DFT results

| compound | space group | method | result | experiment |
|---|---|---|---|---|
| NpCa3O6 | R-3, rhombohedral | r²SCAN | electron DOS effective mass 24 m_0; conduction-band effective DOS at room temperature 3e+21 per cm³; E(next same-spin CB) − E(lowest CB) 0.00 eV; energy of the opposite-spin conduction band minimum above the CBM 0.01 eV; valence-band density-of-states effective mass 35 m_0; effective density of states at the valence band edge at room temperature 5.2e+21 per cm³ | - |
| NaCaVF6 | P42nm | HSE06 | electron DOS effective mass 23 m_0; conduction-band effective DOS at room temperature 2.8e+21 per cm³; effective mass of holes 38 m_0; smallest principal hole effective mass 25 m_0; valence-band density-of-states effective mass 16 m_0; effective density of states at the valence band edge at room temperature 1.6e+21 per cm³ | - |
| PmSmTb2N4 | P2/m | r²SCAN | electron DOS effective mass 0.44 m_0; conduction-band effective DOS at room temperature 7.4e+18 per cm³; energy distance from the lowest conduction band to the next 0.00 eV; effective mass of holes 0.49 m_0; valence-band density-of-states effective mass 1.1 m_0; effective density of states at the valence band edge at room temperature 2.8e+19 per cm³ | - |
| KH5 | Imm2, orthorhombic | r²SCAN | electron DOS effective mass 1.4 m_0; conduction-band effective DOS at room temperature 4.2e+19 per cm³; energy distance from the lowest conduction band to the next 1.17 eV; effective mass of holes 1.3 m_0; valence-band density-of-states effective mass 1.4 m_0; effective density of states at the valence band edge at room temperature 4.4e+19 per cm³ | - |
| Ti2CoSr3O9 | P-3m1, trigonal | r2SCAN+U | electron DOS effective mass 2.7 m_0; conduction-band effective DOS at room temperature 1.1e+20 per cm³; E(next same-spin CB) − E(lowest CB) 0.03 eV; effective mass of holes 1.9 m_0; valence-band density-of-states effective mass 4.6 m_0; effective density of states at the valence band edge at room temperature 2.4e+20 per cm³ | - |
| Ga2RaSiS6 | P1, triclinic | r²SCAN | electron DOS effective mass 0.56 m_0; conduction-band effective DOS at room temperature 1.1e+19 per cm³; energy distance from the lowest conduction band to the next 0.36 eV; effective mass of holes 2.2 m_0; valence-band density-of-states effective mass 4.4 m_0; effective density of states at the valence band edge at room temperature 2.3e+20 per cm³ | - |
| Cr3O4 (trichromium tetroxide) | I4_1/amd, tetragonal | r2SCAN+U | electron DOS effective mass 1.5 m_0; conduction-band effective DOS at room temperature 4.7e+19 per cm³; E(next same-spin CB) − E(lowest CB) 0.35 eV; effective mass of holes 3.0 m_0; valence-band density-of-states effective mass 8.5 m_0; effective density of states at the valence band edge at room temperature 6.2e+20 per cm³ | - |
| CoCaTeO5 | C2/c, monoclinic | r2SCAN+U | electron DOS effective mass 0.48 m_0; conduction-band effective DOS at room temperature 8.4e+18 per cm³; E(next same-spin CB) − E(lowest CB) 1.17 eV; effective mass of holes 22 m_0; valence-band density-of-states effective mass 17 m_0; effective density of states at the valence band edge at room temperature 1.7e+21 per cm³ | - |
| DyTbRb2S4 | P2/m, monoclinic | r2SCAN+rVV10 | electron DOS effective mass 1.3 m_0; conduction-band effective DOS at room temperature 3.6e+19 per cm³; energy distance from the lowest conduction band to the next 0.00 eV; effective mass of holes 0.88 m_0; valence-band density-of-states effective mass 1.7 m_0; effective density of states at the valence band edge at room temperature 5.8e+19 per cm³ | - |
| NaLi2I2Br | Cmc21 | r2SCAN+rVV10 | electron DOS effective mass 0.37 m_0; conduction-band effective DOS at room temperature 5.7e+18 per cm³; energy distance from the lowest conduction band to the next 1.29 eV; effective mass of holes 2.7 m_0; valence-band density-of-states effective mass 5.1 m_0; effective density of states at the valence band edge at room temperature 2.9e+20 per cm³ | - |
| MgZn3W4O16 | P2 | r²SCAN | electron DOS effective mass 1.7 m_0; conduction-band effective DOS at room temperature 5.7e+19 per cm³; energy distance from the lowest conduction band to the next 0.28 eV; effective mass of holes 3.4 m_0; valence-band density-of-states effective mass 6.7 m_0; effective density of states at the valence band edge at room temperature 4.4e+20 per cm³ | - |
| CaZn2As2O8 | P-1, triclinic | r²SCAN | electron DOS effective mass 0.43 m_0; conduction-band effective DOS at room temperature 7e+18 per cm³; energy distance from the lowest conduction band to the next 1.82 eV; effective mass of holes 9.0 m_0; valence-band density-of-states effective mass 9.5 m_0; effective density of states at the valence band edge at room temperature 7.3e+20 per cm³ | - |
| AgSrP | P6_3/mmc, hexagonal | r²SCAN | electron DOS effective mass 0.91 m_0; conduction-band effective DOS at room temperature 2.2e+19 per cm³; energy distance from the lowest conduction band to the next 0.01 eV; effective mass of holes 0.20 m_0; valence-band density-of-states effective mass 0.40 m_0; effective density of states at the valence band edge at room temperature 6.4e+18 per cm³ | - |
| wurtzite magnesia | P6_3mc, hexagonal | r²SCAN | electron DOS effective mass 0.37 m_0; conduction-band effective DOS at room temperature 5.6e+18 per cm³; energy distance from the lowest conduction band to the next 5.00 eV; effective mass of holes 1.7 m_0; valence-band density-of-states effective mass 2.8 m_0; effective density of states at the valence band edge at room temperature 1.2e+20 per cm³ | - |
| VBaCsS4 | P2_1/m, monoclinic | r2SCAN+rVV10 | electron DOS effective mass 4.8 m_0; conduction-band effective DOS at room temperature 2.6e+20 per cm³; energy distance from the lowest conduction band to the next 0.00 eV; effective mass of holes 1.5 m_0; valence-band density-of-states effective mass 2.6 m_0; effective density of states at the valence band edge at room temperature 1.1e+20 per cm³ | - |
| GaFeMn2O6 | P1, triclinic | r2SCAN+U | electron DOS effective mass 1.6 m_0; conduction-band effective DOS at room temperature 5e+19 per cm³; E(next same-spin CB) − E(lowest CB) 0.72 eV; energy of the opposite-spin conduction band minimum above the CBM 2.38 eV; effective mass of holes 2.2 m_0; valence-band density-of-states effective mass 2.7 m_0 | - |
| Cu2LaRa2TlO7 | Pmm2, orthorhombic | r²SCAN | electron DOS effective mass 2.3 m_0; conduction-band effective DOS at room temperature 9e+19 per cm³; E(next same-spin CB) − E(lowest CB) 0.00 eV; effective mass of holes 0.58 m_0; valence-band density-of-states effective mass 2.9 m_0; effective density of states at the valence band edge at room temperature 1.3e+20 per cm³ | - |
| MnRbO2 | P-1, triclinic | r2SCAN+U | electron DOS effective mass 6.2 m_0; conduction-band effective DOS at room temperature 3.8e+20 per cm³; E(next same-spin CB) − E(lowest CB) 0.00 eV; effective mass of holes 37 m_0; valence-band density-of-states effective mass 15 m_0; effective density of states at the valence band edge at room temperature 1.5e+21 per cm³ | - |
| Hf2ON2 | P1, triclinic | r²SCAN | electron DOS effective mass 0.65 m_0; conduction-band effective DOS at room temperature 1.3e+19 per cm³; energy distance from the lowest conduction band to the next 0.64 eV; effective mass of holes 1.9 m_0; valence-band density-of-states effective mass 3.3 m_0; effective density of states at the valence band edge at room temperature 1.5e+20 per cm³ | - |
| Mo2SeS3 | P-6m2, hexagonal | r2SCAN+rVV10 | electron DOS effective mass 2.7 m_0; conduction-band effective DOS at room temperature 1.1e+20 per cm³; energy distance from the lowest conduction band to the next 0.00 eV; effective mass of holes 0.82 m_0; valence-band density-of-states effective mass 0.81 m_0; effective density of states at the valence band edge at room temperature 1.8e+19 per cm³ | - |
| Cr2Tl2AsS6 | C2/m, monoclinic | r²SCAN | electron DOS effective mass 4.4 m_0; conduction-band effective DOS at room temperature 2.3e+20 per cm³; E(next same-spin CB) − E(lowest CB) 0.72 eV; effective mass of holes 1.1 m_0; valence-band density-of-states effective mass 3.6 m_0; effective density of states at the valence band edge at room temperature 1.7e+20 per cm³ | - |
| ZrSc3Cs3S8 | R-3m, rhombohedral | r2SCAN+rVV10 | electron DOS effective mass 0.63 m_0; conduction-band effective DOS at room temperature 1.2e+19 per cm³; energy distance from the lowest conduction band to the next 0.24 eV; effective mass of holes 0.74 m_0; valence-band density-of-states effective mass 2.0 m_0; effective density of states at the valence band edge at room temperature 7.3e+19 per cm³ | - |
| NaKCs2Te2 | Ibam, orthorhombic | r2SCAN+rVV10 | electron DOS effective mass 0.26 m_0; conduction-band effective DOS at room temperature 3.4e+18 per cm³; energy distance from the lowest conduction band to the next 0.34 eV; effective mass of holes 2.6 m_0; valence-band density-of-states effective mass 3.6 m_0; effective density of states at the valence band edge at room temperature 1.7e+20 per cm³ | - |
| Hg2MgF6 | P4_2/mnm, tetragonal | r²SCAN | electron DOS effective mass 0.47 m_0; conduction-band effective DOS at room temperature 8e+18 per cm³; energy distance from the lowest conduction band to the next 1.35 eV; effective mass of holes 3.0 m_0; valence-band density-of-states effective mass 12 m_0; effective density of states at the valence band edge at room temperature 1.1e+21 per cm³ | - |
| VAg3S4 | C2/c, monoclinic | r²SCAN | electron DOS effective mass 1.5 m_0; conduction-band effective DOS at room temperature 4.6e+19 per cm³; energy distance from the lowest conduction band to the next 0.00 eV; effective mass of holes 1.6 m_0; valence-band density-of-states effective mass 2.7 m_0; effective density of states at the valence band edge at room temperature 1.1e+20 per cm³ | - |
| VFeLaCaO6 | P1, triclinic | r2SCAN+U | electron DOS effective mass 4.7 m_0; conduction-band effective DOS at room temperature 2.6e+20 per cm³; E(next same-spin CB) − E(lowest CB) 0.00 eV; effective mass of holes 22 m_0; valence-band density-of-states effective mass 14 m_0; effective density of states at the valence band edge at room temperature 1.3e+21 per cm³ | - |
| Ga3Te3I | Pnma | r2SCAN+rVV10 | electron DOS effective mass 0.36 m_0; conduction-band effective DOS at room temperature 5.5e+18 per cm³; energy distance from the lowest conduction band to the next 0.00 eV; effective mass of holes 1.8 m_0; valence-band density-of-states effective mass 4.3 m_0; effective density of states at the valence band edge at room temperature 2.3e+20 per cm³ | - |
| Cs2Pd(SeO3)2 | C2/m | r²SCAN | electron DOS effective mass 3.4 m_0; conduction-band effective DOS at room temperature 1.6e+20 per cm³; energy distance from the lowest conduction band to the next 1.75 eV; effective mass of holes 14 m_0; valence-band density-of-states effective mass 17 m_0; effective density of states at the valence band edge at room temperature 1.8e+21 per cm³ | - |
| Al4YGd3O12 | Pm, monoclinic | r²SCAN | electron DOS effective mass 38 m_0; conduction-band effective DOS at room temperature 5.9e+21 per cm³; E(next same-spin CB) − E(lowest CB) 0.00 eV; energy of the opposite-spin conduction band minimum above the CBM 0.03 eV; effective mass of holes 3.3 m_0; valence-band density-of-states effective mass 5.2 m_0 | - |
| MgHfN2 | Pnma | r²SCAN | electron DOS effective mass 1.0 m_0; conduction-band effective DOS at room temperature 2.5e+19 per cm³; energy distance from the lowest conduction band to the next 0.18 eV; effective mass of holes 0.44 m_0; valence-band density-of-states effective mass 0.63 m_0; effective density of states at the valence band edge at room temperature 1.3e+19 per cm³ | - |
| CdSe (cadmium(II) selenide) | Pm-3n, cubic | r2SCAN+rVV10 | electron DOS effective mass 0.13 m_0; conduction-band effective DOS at room temperature 1.1e+18 per cm³; energy distance from the lowest conduction band to the next 1.91 eV; effective mass of holes 0.62 m_0; valence-band density-of-states effective mass 2.4 m_0; effective density of states at the valence band edge at room temperature 9.6e+19 per cm³ | CdSe (P63mc): hole mass 0.6 m_e (density-of-states) |
| Na2LiIrCl6 | R3 | r²SCAN | electron DOS effective mass 15 m_0; conduction-band effective DOS at room temperature 1.4e+21 per cm³; energy distance from the lowest conduction band to the next 0.03 eV; effective mass of holes 5.8 m_0; valence-band density-of-states effective mass 15 m_0; effective density of states at the valence band edge at room temperature 1.4e+21 per cm³ | - |